With r²SCAN, we obtain for YMg9Ag3 [C2/m, no. 12] an imaginary part of the interband dielectric function at 3 eV of 9.6 and an imaginary part of the interband dielectric function at 5 eV of 2.3. Calculations on RhIr [C2/m, no. 12] with r²SCAN yield a bulk modulus K of 330 GPa.